First-principles data

Within r2SCAN+D3(BJ), HfZr$_{2}$N (Cmc2$_{1}$, no. 36) is found to have a density of states N(E) averaged over approximately E$_{F}$ ± 0.4 eV of 0.604 states/eV per atom.

Within PBEsol, the Ba$_{2}$CrO$_{3}$F(100) surface (P4/nmm, no. 129) (film 7.9 angstroms in thickness) is found to have a surface energy γ of 0.83 J m⁻².

Within PBEsol, Sr2NiO3Cl (P4/nmm) is found to have a theoretical E$_{gap}$ of 0.00 eV.

Within HISS, a neutral titanium vacancy defect (site 2 of 2) in Ti$_{6}$C$_{5}$O (C2/m, no. 12) (cell size N$_{atoms}$ = 36) is found to have a density of states N(E) averaged over approximately E$_{F}$ ± 0.4 eV of 0.123 states/eV per atom.

Within r2SCAN, a neutral In interstitial in Au12In3Bi (Amm2) (32-atom cell) is found to have a density of states N(E) averaged over approximately E$_{F}$ ± 0.4 eV of 0.268 states/eV per atom.

Within PET-MAD-S 1.6 (machine-learned potential), CuAuIn$_{4}$ (I422, no. 97) is found to have a G$_{VRH}$ of 15.14 GPa, a polycrystalline Young's modulus (Hill) of 41.93 GPa, an excess enthalpy over a mechanical mixture of I4/mcm AuIn$_{2}$ and I4/mcm CuIn$_{2}$ of -1.628 meV/atom, a Poisson's ratio ν$_{H}$ in the Hill approximation of 0.385, a polycrystalline longitudinal sound velocity of 2.914 km/s and a polycrystalline shear wave velocity of 1.261 km/s.

Within LDA, a neutral Te vacancy in Pb3Se2Te (P2/m) (24-atom cell, from the pure elements) (remark: doubtful: it includes the strain energy of another functional's geometry) is found to have an E$_{form}$ of 2.25 eV.

An ultrathin sheet of SnAsTe$_{3}$ (R3m, no. 160) (3 layers thick) was studied in HSE06, where its density of states N(E) averaged over approximately E$_{F}$ ± 0.2 eV equals 0.398 states/eV per atom.

Within PBEsol, a neutral strontium-on-lanthanum antisite defect (site 1 of 2) in Sr$_{3}$La$_{3}$Si$_{4}$ (C2, no. 5) (cell size N$_{atoms}$ = 30) is found to have a density of states N(E) averaged over approximately E$_{F}$ ± 0.4 eV of 0.705 states/eV per atom.

Titanium substituting for niobium in anti-NiAs-type niobium nitride (1 out of 18) was studied in MACE-MPA-0 (machine-learned potential), where its substitution energy equals -1.37 eV.

the Co$_{4}$Pd(11$\bar{2}$0) surface (R$\bar{3}$m, no. 166) (film 5.1 angstroms in thickness) was studied in HSEsol, where its electron work function equals 4.48 eV.

Within mBEEF, neutral interstitial hydrogen in V$_{2}$ReMoS$_{8}$ (Pmm2, no. 25) (cell size N$_{atoms}$ = 24) is found to have a density of states N(E) averaged over approximately E$_{F}$ ± 0.4 eV of 0.167 states/eV per atom.